Computed values

Fe<sub>13</sub>Ge<sub>3</sub> [Pm-3m], +3% uniaxial deformation along [111], cell otherwise fixed by HSE06 hybrid DFT (remark: doubtful) -> total energy per atom referenced to zero strain 5.224 meV atom⁻¹, uniaxial stress (+ tensile, − compressive) 4.024 GPa
CLu<sub>4</sub>O<sub>3</sub> [Cmmm] by r2SCAN meta-GGA -> electronic DOS in a window of about ±0.2 eV centered on the Fermi energy 0.251 states/eV per atom
AsCu<sub>3</sub>S<sub>3</sub>Se [Cm], -2.25% (010) biaxial strain by HSE06 hybrid DFT (remark: doubtful) -> calculated minimum direct energy gap 0.729 eV
AgInS2 [P3m1] by DFT (PBEsol) -> mass per unit volume 4.937 g cm⁻³, ⟨d<sub>NN</sub>⟩ 2.454 Å, a-axis length 4.090 Å, lattice constant c 6.659 Å, average S-site bond length (4 nearest neighbors) 2.507 Å; vs measured: AgInS2 (chalcopyrite, I-42d): density 5 g/cm³ (low-temperature form)
KReF6 [Fm-3m], +1% uniaxial strain along [110] by DFT (PBEsol) -> total magnetic moment per atom 0.2 μ_B/atom
CoHf<sub>5</sub>Mn<sub>4</sub> [P4/mmm] by MACE-MPA-0 (machine-learned potential) -> atomic volume 16 Å³/atom
CoNiRu<sub>2</sub>Si<sub>4</sub> [Cmmm], +0.5% (010) biaxial strain by SevenNet-0 (machine-learned potential) -> total energy per atom referenced to zero strain 0.466 meV atom⁻¹, mean in-plane normal stress in the tension-positive convention 1.264 GPa
As<sub>2</sub>Au<sub>2</sub>K<sub>3</sub>Na [Pm] by DFT (PBEsol) -> lowest ω<sub>opt</sub>(Γ) (< 0 if imaginary) 44.70 cm-1
S<sub>2</sub>SeSn<sub>4</sub>Te [R3m] by PET-OMat-S (machine-learned potential) -> lowest ω<sub>opt</sub>(Γ) (< 0 if imaginary) 25.37 cm-1
Co<sub>2</sub>CuHf<sub>4</sub> [R-3m], ε_[0001] = -1.2%, uniaxial by r2SCAN meta-GGA -> atomic volume 17 Å³/atom
La<sub>2</sub>O<sub>6</sub>ScY [P-6m2] by HSEsol -> calculated bandgap energy 3.0 eV
STe<sub>2</sub>Zn<sub>3</sub> [P3m1], ε_[1-100] = +0.5%, uniaxial by DFT (PBEsol) (remark: doubtful: the gap is so narrow that the bands may be inverted) -> directional harmonic mean hole mass ⟨1/m<sub>h</sub>*⟩⁻¹ 0.234 m_e
AlIn<sub>2</sub>Sb<sub>3</sub> [I4/mmm] by DFT (PBEsol) -> atomic volume 26 Å³/atom
Ti5Co4Ag [P4/mmm] by EAM (force field) (remark: doubtful: it relaxed to a cell whose proportions differ from the given one's by over 8%) -> atomic volume 15 Å³/atom
tetragonal Mo<sub>5</sub>Si<sub>3</sub>, under 2 GPa by DFT (PBEsol) -> electronic DOS in a window of about ±0.4 eV centered on the Fermi energy 0.644 states/eV per atom
Ir<sub>5</sub>P<sub>5</sub>Ta<sub>4</sub> [I-4] by DFT (PBEsol) -> atomic volume 18 Å³/atom
AlNZr<sub>3</sub> [Cmcm], +3% uniaxial deformation along [001], cell otherwise fixed by DFT-LDA -> electronic DOS in a window of about ±0.2 eV centered on the Fermi energy 0.633 states/eV per atom
Na<sub>2</sub>SSe [P6<sub>3</sub>mc], +1.6% (10-10) biaxial strain, out-of-plane dimension fixed by vdW-DF2 -> electron effective mass m* 0.36 m_e
Ag2CuSiO4 [I-4] by SevenNet-0 (machine-learned potential) -> elastic stiffness constant C<sub>11</sub> 111.2 GPa, elastic stiffness constant C<sub>12</sub> 105.2 GPa, elastic stiffness constant C<sub>13</sub> 90.01 GPa, elastic stiffness constant C<sub>33</sub> 96.44 GPa, elastic stiffness constant C<sub>44</sub> -1.91 GPa
Br<sub>7</sub>CuRb<sub>2</sub> [I4/mmm] by HSE06 hybrid DFT -> calculated minimum direct energy gap 1.323 eV
Co<sub>3</sub>Ni<sub>2</sub>PdPt<sub>2</sub> [Pmmm] by SevenNet-0 (machine-learned potential) -> E<sub>f</sub> 0.0 eV/atom
AsSeU [P4/nmm] by DFT (PBEsol) -> calculated bandgap energy 0.0 eV; vs measured: band gap 0 eV (PbFCl type, metallic, no gap)
AlPO4 [P6422], +1% biaxial strain in the (0001) plane by SevenNet-0 (machine-learned potential) -> total energy per atom referenced to zero strain 0.972 meV atom⁻¹, mean in-plane normal stress in the tension-positive convention 1.071 GPa
Cl<sub>2</sub>Ti [Fmm2] by optB88-vdW -> calculated minimum direct energy gap 0.952 eV
C15 ZrCo2 [Fd-3m], +1.5% biaxial strain in the (001) plane by HSE12 -> calculated bandgap energy 0.0 eV
Hf<sub>3</sub>N<sub>6</sub>Ta<sub>2</sub>W [P3m1], ε_[11-20] = +1.5%, uniaxial by PET-MAD-S 1.6 (machine-learned potential) -> total energy per atom referenced to zero strain 3.096 meV atom⁻¹, uniaxial stress (+ tensile, − compressive) 6.050 GPa
LuNbO<sub>6</sub>Sr<sub>2</sub> [C2/m], constrained to the Sr<sub>2</sub>LaNbO<sub>6</sub> lattice by r2SCAN meta-GGA (remark: doubtful) -> directional harmonic mean hole mass ⟨1/m<sub>h</sub>*⟩⁻¹ 2.060 m_e
GeHfSiW [P2<sub>1</sub>/m] by PET-OMat-S (machine-learned potential) (remark: doubtful: it relaxed to a cell whose proportions differ from the given one's by over 8%) -> E<sub>f</sub> -0.2 eV/atom
TeTi<sub>3</sub> [Pm-3n] by DFT (PBEsol) -> atomic volume 17 Å³/atom
ICl3 [P-1], at 0.5 GPa by Hartree-Fock -> calculated bandgap energy 9.7 eV
Se<sub>5</sub>Te<sub>3</sub>W<sub>4</sub> [P3m1] by rev-vdW-DF2 -> atomic volume 22 Å³/atom
Ni<sub>3</sub>W [P6<sub>3</sub>/mmc], +3.6% (11-20) biaxial strain by DFT-LDA -> electronic DOS in a window of about ±0.2 eV centered on the Fermi energy 0.904 states/eV per atom